## wurtzite AlN with Lu on 33.3% of the cation sites, (0001) film at -2% biaxial strain, one quasi-random Al32Lu16N48 cell
r²SCAN+rVV10 results
Q_Bader(Al), mean: 2.49 e
Q_Bader(Lu), mean: 1.91 e
Q_Bader(N), mean: -2.30 e

## layered hexagonal (held flat) Al0.83Sc0.17N with Lu on 2.08% of the cation sites, stress-free, one quasi-random Al39Sc8LuN48 cell
r²SCAN+rVV10 results
Q_Bader(Al), mean: 2.52 e
Q_Bader(Lu), mean: 1.92 e
Q_Bader(Sc), mean: 1.88 e
Q_Bader(N), mean: -2.40 e

## a random wurtzite Al0.833B0.167N alloy
DFT-r2SCAN results
⟨q_Bader(Al)⟩: 2.50 e
⟨q_Bader(B)⟩: 2.18 e
⟨q_Bader(N)⟩: -2.45 e

## polar orthorhombic (Pca21) Hf0.5Zr0.5O2 with Al on 6.25% of the cation sites, Gd on 6.25% of the cation sites and compensating vacancies on 3.12% of the O sites, stress-free, one quasi-random Hf14Zr14Al2Gd2O62 cell
r²SCAN+rVV10 results
Q_Bader(Al), mean: 2.59 e
Q_Bader(Hf), mean: 2.72 e
Q_Bader(Zr), mean: 2.68 e
Q_Bader(Gd), mean: 2.20 e
Q_Bader(O), mean: -1.37 e

## (Ca, Zr)-codoped w-AlN with Ca on 16.7% and Zr on 16.7% of cation sites, (0001) film, -3% biaxial strain, one Al32Ca8Zr8N48 SQS
r²SCAN+rVV10 results
Q_Bader(Al), mean: 2.49 e
Q_Bader(Ca), mean: 1.42 e
Q_Bader(Zr), mean: 2.25 e
Q_Bader(N), mean: -2.27 e

## wurtzite AlN with Mg on 25% of the cation sites and Hf on 25% of the cation sites, stress-free, one quasi-random Al24Mg12Hf12N48 cell
r²SCAN+rVV10 results
Q_Bader(Al), mean: 2.49 e
Q_Bader(Mg), mean: 1.70 e
Q_Bader(Hf), mean: 2.32 e
Q_Bader(N), mean: -2.25 e

## wurtzite AlN with Zr on 6.25% of the cation sites and compensating vacancies on 2.08% of the cation sites, stress-free, one quasi-random Al44Zr3N48 cell
r²SCAN+rVV10 results
Q_Bader(Al), mean: 2.50 e
Q_Bader(Zr), mean: 2.31 e
Q_Bader(N), mean: -2.44 e

## tetragonal (P42/nmc) HfO2 with Al on 12.5% of the cation sites and Ta on 12.5% of the cation sites, stress-free, one quasi-random Hf24Al4Ta4O64 cell
r²SCAN+rVV10 results
remark: the tetragonal cell is distorted, and is tetragonal only on average
Q_Bader(Al), mean: 2.59 e
Q_Bader(Hf), mean: 2.73 e
Q_Bader(Ta), mean: 3.04 e
Q_Bader(O), mean: -1.37 e